Q: What does HISS give for CsIBr (space group C2/m) (C2/m order with 100% unlike pairs) (remark: doubtful: it includes the strain energy of another functional's geometry)?
A: The energy relative to the Cm ordering with 100% unlike pairs is -19.40 meV/atom.